First-principles data

MoReS4 in C2/m, 2D sheet, layer number N = 1 / LDA (remark: doubtful: it includes the strain energy of another functional's geometry) / formation energy -0.81 eV per atom
ordered Hf0.5Zr0.5SnS4 in Pm / PET-OMAD-S+D3(BJ) (machine-learned potential) / formation energy -1.12 eV per atom
ordered W0.25Mo0.75Se2 in Pmm2 / rev-vdW-DF2 / formation energy -0.63 eV per atom
L12 Fe3Ga / r2SCAN (remark: doubtful: it includes the strain energy of another functional's geometry) / formation energy -0.13 eV per atom
Y2Mn2AlSb in Amm2 / PBEsol / formation energy -0.29 eV per atom
HfTiN in Cmmm / revPBE (remark: doubtful: it includes the strain energy of another functional's geometry) / formation energy -1.27 eV per atom
ordered W0.5Mo0.5O3 in P4cc / PBEsol / formation energy -2.11 eV per atom
ordered InTe0.5Se0.5 in R3m, 2D sheet, layer number N = 1 / PET-OMat-S+D3(BJ) (machine-learned potential) / formation energy -0.30 eV per atom